DFT results

crystal	space group	system	method	remark	computed gap between filled and empty levels [eV]
beta-tin nitride	-	tin-site gallium, substitution level 1/12	LDA	-	0.000
cadmium antimonide	Pbca	-	GGA-PBEsol	-	0.024
Ga2AsSb	P3m1	Se substituting for As (site 3 of 3), 1 in 9	LAK	-	0.000
ordered AlP0.5Sb0.375As0.125	R3m	neutral antimony vacancy, supercell size: 32 atoms	HSE	-	0.000
Sb2Se2Te	R3m	tellurium-site bromine, 1-in-7 doping, with +2% equibiaxial strain parallel to (0001)	PBEsol+D3	-	0.000
ordered GaP0.125As0.875	Pm	gallium-site tin (site 5 of 8), 6.25% Sn substitution	GGA-PBEsol	-	0.000
carbon	-	boron at a substitutional site in a sheet, 3.12% B substitution	GGA-PBE	doubtful: the moment doesn't fit the electron count, so bands are partly filled on this k-mesh	0.000
In2Al4NP5	P1	neutral antisite phosphorus on the aluminum sublattice (site 3 of 4), supercell size: 24 atoms	WC	-	0.000
ordered InTe0.5Se0.5	P6_3mc	indium-site tin (next to 1 In and 3 Te), substitution level 1/16	LDA	-	0.000
SrCa2MgPb2	Pmn2_1	-	GGA-PBEsol	-	0.023
ordered InP0.6As0.4	Cm	arsenic-site silicon (site 1 of 2), 16.7% Si substitution	GGA-PBE	-	0.000
Ga6PAs5	P3m1	neutral arsenic vacancy (site 1 of 5), supercell size: 36 atoms	PBE+D3(BJ)	-	0.000
ordered W0.5Mo0.5S1.5Te0.5	P3m1	neutral tellurium vacancy (site 2 of 2), supercell size: 36 atoms	r²SCAN	-	0.000
C40 tungsten disilicide	-	silicon-site nitrogen, 16.7% N substitution	GGA-PBEsol	-	0.000
ordered W0.75Mo0.25Se1.5Te0.5	Pmm2	selenium-site phosphorus (site 3 of 3), substitution level 1/12	B3LYP	-	0.000
ordered CdS0.5Se0.5	P4/mmm	-	GGA-PBE	-	0.000
ordered Sc0.6In0.2Al0.2N	I4mm	nitrogen-site carbon (next to 4 In and 2 Sc), 20% C substitution	GGA-PBEsol	-	0.000
CrFeO3	R32	neutral Cr vacancy, 40-atom cell	GGA-PBEsol	-	0.000
GeCrTe3	-	neutral tellurium vacancy in a sheet, supercell size: 30 atoms	r²SCAN	-	0.112
WCrS2Se2	P3m1	neutral antisite chromium on the tungsten sublattice, supercell size: 24 atoms	r²SCAN+rVV10	-	0.126
SbPbBiO6	P312	-	PBE0@PBE	-	2.575
Si3CGe2	P3m1	-	GGA-PBE	-	0.000
TiCuAl	P3m1	-	LDA (VWN)	-	0.000
Cd4Hg2S3Se3	P3m1	neutral antisite selenium on the sulfur sublattice (next to 1 Cd and 3 Hg), supercell size: 36 atoms	PBE+D3(BJ)	-	0.071
In2Al3P4As	R3m	Ge substituting for In (next to 4 P), 1 in 8	GGA-PBEsol	-	0.000
ordered MoS0.5Se0.5Te	P3m1	-	optB88-vdW	-	0.120
CrReO4	P-43m	oxygen-site nitrogen, 3.12% N substitution	GGA-PBEsol	doubtful: the moment doesn't fit the electron count, so bands are partly filled on this k-mesh	0.000
YGe2InTe5	P3m1	-	LDA	-	0.143
TlCuZrN2	P-4m2	-	HSEsol	-	0.139
ordered Si0.5Ge0.5	Pmm2	neutral silicon vacancy (site 3 of 4), supercell size: 24 atoms	MS2	-	0.000
ordered MoS1.5Te0.5	P3m1	molybdenum-site rhenium (next to 6 S), substitution level 1/8	r²SCAN+D3(BJ)	-	0.000
ZrSnS2Se2	P3m1	tin-site antimony, substitution level 1/4	PBE+D3(BJ)	-	0.000